gaseous RuOF2
functional: r2SCAN-D4//PBE0-D3(BJ)
remark: a ground state's spin is unsure
energy of the triplet relative to the singlet: -1.4 kJ/mol

gaseous CoH(OH)(CO)2(NO)
functional: PW6B95-D3(BJ)//ωB97X-D3(BJ)
remark: spin-contaminated
ΔE(singlet → triplet): 29.0 kJ mol⁻¹

gaseous YI
functional: ωB97M(2)//PBE0-D3(BJ)
energy of the triplet above the singlet: 56.3 kJ mol⁻¹

gaseous Ni(tmeda)(SiH3)Cl, tmeda: tetramethylethylenediamine
functional: PBE0-D3(BJ)//ωB97X-D3(BJ)
ΔE(singlet → triplet): 0.1 kJ mol⁻¹

gaseous Ru(SiH3)Cp
functional: PW6B95-D3(BJ)//ωB97X-D3(BJ)
ΔE(singlet → triplet): 51.9 kJ mol⁻¹

gaseous Mo(N(CH3)2)3Cl
functional: ωB97M-V//ωB97X-D3(BJ)
ΔE(singlet → triplet): 15.7 kJ mol⁻¹

gaseous NiCl2(PMe3)2
functional: r2SCAN-D4//PBE0-D3(BJ)
remark: a ground state's spin is unsure
energy of the triplet above the singlet: 17.6 kJ mol⁻¹

gaseous RhH(SiH3)Cl3
functional: PW6B95-D3(BJ)//ωB97X-D3(BJ)
remark: a ground state's spin is unsure; a species has a lower, rearranged form
ΔE(singlet → triplet): 16.0 kJ mol⁻¹

gaseous Ni(thd)2, thd: 2,2,6,6-tetramethyl-3,5-heptanedionato
functional: ωB97M(2)//PBE0-D3(BJ)
remark: a ground state's spin is unsure
energy of the triplet above the singlet: 52.4 kJ mol⁻¹

gaseous IrH(SiH3)Cl3
functional: PBE0-D3(BJ)//ωB97X-D3(BJ)
remark: a ground state's spin is unsure; a species has a lower, rearranged form; strong spin-orbit coupling is left out
ΔE(singlet → triplet): -5.1 kJ mol⁻¹

gaseous Ta(NMe2)3
functional: r2SCAN-D4//PBE0-D3(BJ)
energy of the triplet above the singlet: 15.6 kJ mol⁻¹

gaseous IrO(C2H4)Cp
functional: r2SCAN-D4//ωB97X-D3(BJ)
ΔE(singlet → triplet): -0.9 kJ mol⁻¹

gaseous IrH(acac)(NH2), acac: acetylacetonate
functional: r2SCAN-D4//ωB97X-D3(BJ)
ΔE(singlet → triplet): 23.9 kJ mol⁻¹

gaseous RhHBr2
functional: PBE0-D3(BJ)
remark: a ground state's spin is unsure
energy of the triplet above the singlet: -11.9 kJ mol⁻¹

gaseous IrH2Cl3
functional: r2SCAN-D4//ωB97X-D3(BJ)
remark: a species has a lower, rearranged form; strong spin-orbit coupling is left out
ΔE(singlet → triplet): 7.2 kJ mol⁻¹

gaseous RuO2
functional: ωB97M(2)//PBE0-D3(BJ)
energy of the triplet above the singlet: 51.3 kJ mol⁻¹